1. FeCo4Pd (P2/m, monoclinic): r2SCAN mean distance from the Fe site to its 12 nearest neighbours 2.577 Å